| Crystal | System | Functional | Remark | Oxygen K-edge XAS onset (0.25 Mb cross-section threshold) [eV] | O K-edge XAS centroid (528–548 eV) [eV] | O K-edge XANES peak energy (peak 1 of 2) [eV] | Energy position of oxygen K-edge XANES peak 2 of 2 [eV] |
|---|---|---|---|---|---|---|---|
| a-InGaZnO4 (low density, 4.75 g/cc) | mean spectrum of 8 random O atoms, defect-free quenched configuration #8, spectral broadening 1 eV, measured ZnO peak used as the energy calibration standard | r2SCAN with a full core hole | such values missed their lab check; a learned potential made the glass | 531.64 | 538.48 | 533.7 | 537.1 |